Calculated properties

1. HfPdSi [P31m], neutral Pd-on-Si antisite (next to 3 Hf and 6 Pd), 27-atom cell, from the pure elements: HSE06 (remark: doubtful: it includes the strain energy of another functional's geometry) formation energy E_f 0.82 eV
2. Ti2Al [I4/mmm, tetragonal], neutral vacant Al site (Va_Al), 27-atom supercell, Ti-rich conditions: PBEsol formation energy E_f 1.18 eV
3. NiAgIn4 [P4/mmm], neutral Ni-on-In antisite, 24-atom cell, from the pure elements: HSE06 (remark: doubtful: it includes the strain energy of another functional's geometry) formation energy E_f 1.20 eV
4. V5P3 [P63/mcm, hexagonal], neutral vacant vanadium site (Va_V) (15-fold site), 32-atom supercell, P-rich conditions: HSE06 (remark: doubtful: it includes the strain energy of another functional's geometry) formation energy E_f 0.31 eV
5. SrMgIrGe2 [I-4m2, tetragonal], neutral Ge on the Ir site (Ge_Ir), supercell size: 25 atoms, reference: pure elements: PBEsol formation energy E_f 0.01 eV
6. KH3O2 [P21/c, monoclinic], neutral vacant O site (Va_O) (6-fold site), supercell size: 24 atoms, reference: pure elements: LDA (remark: doubtful: it includes the strain energy of another functional's geometry) formation energy E_f 4.66 eV
7. CsRbCa2Bi2 [P4mm, tetragonal], neutral vacant Ca site (Va_Ca), supercell size: 24 atoms, reference: pure elements: MS0 (remark: doubtful: it includes the strain energy of another functional's geometry) formation energy E_f 3.41 eV
8. Cu2GeSe3 [P31m, trigonal], neutral vacant Ge site (Va_Ge), supercell size: 36 atoms, reference: pure elements: r2SCAN formation energy E_f -0.21 eV
9. Ga2BP3 [P3m1, trigonal], neutral vacant Ga site (Va_Ga) (site 4 of 4), supercell size: 48 atoms, reference: pure elements: r2SCAN (remark: doubtful) formation energy E_f 3.62 eV
10. NiPtBi2O8 [P2/m, monoclinic], neutral vacant O site (Va_O) (next to 2 Bi and 1 Pt), supercell size: 24 atoms, reference: pure elements: r2SCAN formation energy E_f 2.24 eV
11. SrCa4S5 [C2/m, monoclinic], neutral vacant S site (Va_S) (next to 5 Ca and 1 Sr), supercell size: 30 atoms, reference: pure elements: HSE06 (remark: doubtful: it includes the strain energy of another functional's geometry) formation energy E_f 5.08 eV
12. Mg4Pt5Sn6 [Cm, monoclinic], neutral vacant Mg site (Va_Mg) (site 4 of 4), supercell size: 45 atoms, reference: pure elements: r2SCAN formation energy E_f 2.37 eV
13. MgSn2O3 [Pmmn, orthorhombic], neutral vacant Mg site (Va_Mg), supercell size: 24 atoms, reference: pure elements: rVV10 formation energy E_f 4.96 eV
14. Mg3Y3AgCuZn [P-6, hexagonal], neutral Ag on the Y site (Ag_Y), supercell size: 27 atoms, reference: pure elements: LDA (remark: doubtful: it includes the strain energy of another functional's geometry) formation energy E_f 1.45 eV
15. GeSi2 [Pmna, orthorhombic], neutral vacant Si site (Va_Si) (next to 4 Si), 24-atom supercell, Si-rich conditions: TPSS (remark: doubtful: it includes the strain energy of another functional's geometry) formation energy E_f 2.87 eV
16. YSc4InN6 [Pm, monoclinic], neutral vacant Sc site (Va_Sc) (site 4 of 4), supercell size: 24 atoms, reference: pure elements: r2SCAN formation energy E_f 10.37 eV
17. PtGeS2Se [C2/m, monoclinic], neutral S on the Ge site (S_Ge), supercell size: 30 atoms, reference: pure elements: r²SCAN+rVV10 formation energy E_f 3.01 eV
18. La2Pd4As3Te [P-4m2, tetragonal], neutral As on the Pd site (As_Pd) (site 3 of 3), supercell size: 30 atoms, reference: pure elements: vdW-DF3-opt1 (remark: doubtful: it includes the strain energy of another functional's geometry) formation energy E_f 1.47 eV
19. NbCoP [P31m, trigonal], neutral vacant Nb site (Va_Nb), supercell size: 27 atoms, reference: pure elements: HSE06 (remark: doubtful: it includes the strain energy of another functional's geometry) formation energy E_f 2.08 eV
20. TiRuZn [I4mm, tetragonal], neutral Zn on the Ru site (Zn_Ru), supercell size: 27 atoms, reference: pure elements: PBEsol formation energy E_f 1.38 eV
21. Cs4Au3Ag [Pmm2, orthorhombic], neutral vacant Au site (Va_Au) (site 3 of 3), supercell size: 32 atoms, reference: pure elements: PBEsol formation energy E_f 0.40 eV
22. Cr2TiO4 [Fddd, orthorhombic], neutral O self-interstitial (O_i), supercell size: 28 atoms, reference: pure elements: r²SCAN+rVV10 (remark: doubtful: it relaxed to a cell whose proportions differ from the given one's by over 8%) formation energy E_f -1.74 eV
23. NbPdCu4 [F-43m], neutral Nb vacancy, 24-atom cell, from the pure elements: r2SCAN formation energy E_f 1.83 eV
24. CaZn3F8 [Cm, monoclinic], neutral vacant Zn site (Va_Zn) (site 1 of 3), supercell size: 36 atoms, reference: pure elements: LDA (remark: doubtful: it includes the strain energy of another functional's geometry) formation energy E_f 8.02 eV
25. Ca6ZnGa [I4/mmm, tetragonal], neutral vacant Zn site (Va_Zn), supercell size: 32 atoms, reference: pure elements: PET-OMat-S (machine-learned potential) formation energy E_f 0.84 eV
26. MgMn2Pd5 [I4/mmm], neutral Mg vacancy, 32-atom cell, from the pure elements: PET-OMat-S (machine-learned potential) formation energy E_f 2.94 eV
27. In2GaAs2Sb [Pmm2, orthorhombic], neutral vacant As site (Va_As) (site 1 of 4), supercell size: 24 atoms, reference: pure elements: r²SCAN+rVV10 formation energy E_f 2.71 eV
28. PdSnSe4 [C2/m], neutral Sn-on-Se antisite (next to 1 Pd and 2 Sn), 36-atom cell, from the pure elements: rVV10 formation energy E_f 0.61 eV
29. In3Ga2Te5 [C2/m, monoclinic], neutral In on the Te site (In_Te) (site 1 of 3), supercell size: 30 atoms, reference: pure elements: HSE06 (remark: doubtful: it includes the strain energy of another functional's geometry) formation energy E_f 0.62 eV
30. Ga8P3As5 [Cm], neutral Ga vacancy (site 6 of 8), 32-atom cell, from the pure elements: PBEsol (remark: doubtful) formation energy E_f 2.98 eV
31. La5Ge2Te [Fmmm, orthorhombic], neutral vacant Ge site (Va_Ge) (site 1 of 2), supercell size: 32 atoms, reference: pure elements: PBEsol formation energy E_f 2.55 eV
32. PtPdIn [C2/m, monoclinic], neutral Pt on the Pd site (Pt_Pd), supercell size: 36 atoms, reference: pure elements: vdW-DF (remark: doubtful: it includes the strain energy of another functional's geometry) formation energy E_f 0.19 eV